Computed values

Calculations on the etch step (*O)2SiF2 + CF2(g) → (*O)SiF2-CF2-*O (CF2 inserting into the Si-O back bond; once the site has reacted with 1 HF) on hydroxylated low-cristobalite SiO2(101) with 4.9 non-geminal silanols per nm² (1.63 nm² surface cell) with rev-vdW-DF2//r2SCAN+rVV10 (remark: r2SCAN+rVV10 missed its lab check on barriers) yield a ΔE‡ relative to the adsorbed state of 0.61 eV, a relative energy of the transition state, with the separated reactants as zero of 0.22 eV and a backward reaction barrier of 1.17 eV. Calculations on an ordered monolayer of the phosphonic acid C11H25O3P (R-PO(OH)2 → RPO3H* + H*, R = undecyl, H* on a surface anion) on bare monoclinic HfO2(001) (2.53 molecules per nm², 2 per cell) with BEEF-vdW on rev-vdW-DF2 geometries (remark: not checked against measurements; protons moved, so the layer isn't quite the equation's product; includes a rearrangement of the surface) yield a reaction energy per molecule relative to the uncoated surface and gas-phase molecules (negative = favorable) of -3.52 eV. With TASK on r2SCAN geometries, we obtain for the growth-type intrinsic stacking fault (I1) on (0001) in hexagonal GaAs (P63mc, hexagonal) (repeat distance 49 Å) (remark: not checked against measurements; a shift away from the gap comes only from the repetition) a calculated BGN of -0.003 eV, a VBM shift relative to the perfect crystal of -0.005 eV and a conduction-band-edge shift with respect to the defect-free crystal, ΔE_CBM of -0.002 eV. With r2SCAN, we obtain for an O atom (bonded to 1 In, 1 Ga and 1 Zn; 2.97 Å from the defect) at an O vacancy holding one H (charge +1; as H on metal; the missing O was bonded to 3 In and 1 Zn; nearest metals Zn at 2.1 Å, In at 2.1 Å, In at 2.6 Å, In at 2.8 Å and Ga at 3.0 Å) in InGaZnO4 with an amorphous structure (remark: not checked against measurements; a learned potential made the glass; the structure isn't a minimum in HSE06; without the cell's charged background, about 0.2 eV higher per unit of positive charge; with the core hole its sign may differ) an O 1s binding energy shift without final-state effects, relative to the O average in the defect-free film of 0.20 eV and an O 1s binding energy shift without final-state effects, relative to the same atom in the absence of the defect of 0.18 eV. Calculations on a P interstitial (P_{i}) in cubic BAs (F-43m, cubic) with r2SCAN with HSE06 band edges (remark: a lower state may be missing; a charge may not be stable) yield a transition level ε(+/0) measured from the VBM of 0.63 eV and a transition level ε(+/0) measured down from the CBM of 1.20 eV. With non-spin-polarized r2SCAN+rVV10//rev-vdW-DF2, we obtain for the reaction NH3* + I* → NH2* + HI* on TiN(100) (remark: the same calculation in rev-vdW-DF2 missed its lab check; these minima needn't be the lowest) an E_TS − E_min, with min the local minimum just before the transition state of 2.515 eV and an activation energy for the back reaction from the local minimum just after the saddle point of 0.007 eV. Calculations on C on Al's site next to a vacancy of Al in α-Al2O3 (R-3c) (charge +1, spin 3/2, about C1 symmetry, nucleus: Al with 6 O at 1.89 to 1.95 Å, part of the defect, 3.71 Å from the atom with the most spin) with HSE06 (remark: a state with opposed spins is lower; the ground state is unsure; the isotropic part lacks core polarization) yield an isotropic hyperfine parameter a for ²⁷Al of -0.11 MHz and an axial part b of the aluminum-27 hyperfine interaction (A∥ = A_iso + 2b) of 0.18 MHz. With r2SCAN, we obtain for an O atom (bonded to 4 In; 3.01 Å from the defect) at interstitial H (charge -1; as H on metal; nearest metals In at 1.8 Å, In at 2.0 Å, In at 3.1 Å, In at 3.4 Å and In at 3.4 Å) in In2O3 with an amorphous structure (remark: such values missed their lab check; a learned potential made the glass; usually not the lowest form at this charge; includes a lasting rearrangement of the glass) a ¹⁷O QCC (C_Q) of -2.09 MHz and an electric-field-gradient (EFG) asymmetry η of 0.49. Calculations on Ir incorporated on the Zr sublattice (Ir_{Zr}) in monoclinic ZrO2 (P21/c, monoclinic) (lowest formation energy configuration for each q) with HSE06 (remark: the spin is unsure; not checked against measurements) yield a transition level ε(+/0) measured from the VBM of 1.73 eV, a ∂(ε(+1/0) − E_VBM)/∂P of -5 meV/GPa and a pressure derivative of the (+1/0) level depth below the conduction-band minimum of 1 meV/GPa. Calculations on a free pair of neutral hydrogen and rhenium atoms (lowest electronic state found, relative to the separated-atom limit) with scalar-relativistic MP2 (remark: not checked against measurements) yield an interaction potential at an internuclear distance of 0.07 Å of 8174.6 eV, an interaction potential at an internuclear distance of 0.1 Å of 4656.8 eV, an interaction potential at an internuclear distance of 0.125 Å of 3189.8 eV, an interaction potential at an internuclear distance of 0.15 Å of 2285.6 eV, an interaction potential at an internuclear distance of 0.2 Å of 1271.0 eV and an interaction potential at an internuclear distance of 0.25 Å of 770.8 eV. With r2SCAN+rVV10, we obtain for pentakis(dimethylamido)tantalum adsorbed on a full inhibitor layer of bis(dimethylamino)dimethylsilane (bound by SiMe2(NMe2)2 → SiC4H12N* + C2H6N*; 1.3 per nm²) on bare W(110) (1.48 nm² cell) a minimum distance between hydrogen atoms of the molecule and hydrogen atoms of the inhibitors of 2.12 Å, a Ta height of the precursor above the pristine layer's top heavy atom of 3.7 Å and a Bader charge of the adsorbate of 0.00 e. With ωB97M-V//ωB97X-D3(BJ), we obtain for gaseous SeH(SiH3) (name: hydrido(silyl)selenium) (remark: not checked against measurements) a VIE of 9.36 eV and an adiabatic ionization potential of 9.11 eV. With ωB97M-V//ωB97X-D3(BJ), we obtain for the gas-phase dissociative electron attachment e⁻ + Zr(NMe2)2(OH)2 → Zr(NMe2)(OH)2⁻ + NMe2 (remark: not checked against measurements) a thermochemical threshold at 0 K of 3.49 eV. Calculations on the [Fe(H3SiO4)(H2O)5]²⁺ complex in water (octahedral, sextet, ligand bound by 1 O, protonated at O ×3; ligand, in any protonation state: silicate) with B3LYP-D4/C-PCM with no outer waters yield a max. harmonic vib. freq. of 3810 cm-1. Calculations on the (111)_fcc/(0001)_hcp interphase boundary between Cu and Ru (listed from the bottom up, coherent, strained by up to 3.5%, close-packed rows parallel) with LAK + Landauer transport (remark: the same calculation in r2SCAN missed its lab check; an idealized interface) yield a specific resistance of 1.12 fΩ m², an average electron reflection coefficient, incident from the bottom Cu of 51.3 %, a ⟨R⟩ for electrons impinging from the top Ru lead of 69.1 % and a Landauer conductance per unit area of 0.5395 ×10¹⁵ S/m². With r2SCAN+rVV10, we obtain for Ag adatom on a free-standing 1T-HfSe2 monolayer with a nearest-neighbour Se divacancy across the layer, one vacancy in the top and one in the bottom face (adsorption site, 46-atom periodic sheet) (remark: the spin state depends on the k-mesh) an E_HOMO vs. vacuum level on the side with the atom of -4.82 eV and a lowest unoccupied level relative to vacuum on the atom side of -4.71 eV. Calculations on decohesion at a (111) layer of carbon atoms substituting for silicon in cubic Si (Fd-3m, cubic) (Γ_C = 1.95 nm⁻² (1 per 4 primitive 2D cells), cell charge q = 0, cut between atomic planes spaced by 2.36 Å, post-cleavage state with C on the geometry-optimized surface) with r2SCAN (remark: may depend on the slab's thickness; may be a surface state) yield an ionization energy from the highest occupied level of the C-containing surface of 4.94 eV. Calculations on the 180° domain wall on (10-10) in wurtzite Al0.750Lu0.250N (the zigzag inversion boundary IDB*, one random arrangement of 216 sites) with r2SCAN+rVV10 yield an average bond length of Al in the domain interior of 1.915 Å, an average bond length of Lu in the domain interior of 2.176 Å, a mean bond distance around Al atoms at the domain wall of 1.906 Å and a mean bond distance around Lu atoms at the domain wall of 2.202 Å. Calculations on Ru(C2H5)Cl(CO)3(a) → Ru(C2H4)Cl(CO)3(a) + H(a) on the Ru(0001) facet with harmonic transition-state theory on r2SCAN+rVV10//rev-vdW-DF2 (remark: the same calculation in rev-vdW-DF2 missed its lab check on barriers; a ligand is bound by another atom than usual; further bonds break past the saddle) yield a log10 of the forward rate coefficient in s⁻¹ at 200 °C of 3.6, a log10 of the forward rate coefficient in s⁻¹ at 300 °C of 5.2, a log10 of the forward rate coefficient in s⁻¹ at 400 °C of 6.3 and a log10 of the reverse rate constant in s⁻¹ at 300 °C, per site at unit coverages of -1.6. Calculations on surface-bound SiI2 on silicon-terminated Mo3Si(110) with r2SCAN+rVV10//rev-vdW-DF2 (remark: the same calculation in rev-vdW-DF2 missed its lab check on binding energies; some starts fell apart, so it may be short-lived) yield a G_ads (harmonic), 10 Pa, 200 °C of -1.73 eV, a G_ads (harmonic), 10 Pa, 300 °C of -1.47 eV and a G_ads (harmonic), 10 Pa, 400 °C of -1.21 eV. Calculations on Y,Ti-codoped m-Hf0.5Zr0.5O2 (P21/c), 6.25% Y and 3.12% Ti per cation site, compensating V_O on 1.56% of O sites (zero stress, one Zr15Hf14Y2TiO63 special quasirandom structure (SQS)) with r2SCAN (remark: not checked against measurements) yield a min(a_pc, b_pc, c_pc) of 5.161 Å, a length of the middle pseudocubic axis of 5.209 Å and a maximum pseudocubic lattice parameter of 5.315 Å. With r2SCAN+rVV10, we obtain for (3-aminopropyl)triethoxysilane adsorbed on amorphous Si2N2O with 1.7 NH2, 3.4 OH and 3.4 NH per nm² (coverage 0.85 per nm², intact) (remark: one small patch, and a learned potential made the glass; the surface is metastable, as it has a lower form) a net atoms-in-molecules (Bader) charge on the adsorbate of 0.10 e and a vacuum-level change caused by the adsorbate of -0.70 eV. With r2SCAN, we obtain for an O atom (bonded to 3 In and 1 Zn; 2.65 Å from the defect) at interstitial H (charge -1; as H on metal; nearest metals In at 1.9 Å, In at 1.9 Å, Zn at 2.8 Å, Zn at 2.9 Å and In at 3.1 Å) in a-InZnO (In:Zn = 5:1) (remark: such values missed their lab check; a learned potential made the glass; usually not the lowest form at this charge; includes a lasting rearrangement of the glass) a ¹⁷O QCC (C_Q) of -1.90 MHz and an electric-field-gradient (EFG) asymmetry η of 0.81. With harmonic transition-state theory on RPBE//rev-vdW-DF2, we obtain for the reaction RuH2(PF3)4* → RuH2(PF3)3* + PF3* on Al-terminated RuAl(100) (remark: only an estimate, as no saddle converged) a log10 of the reactive sticking coefficient at 300 °C of -9.9.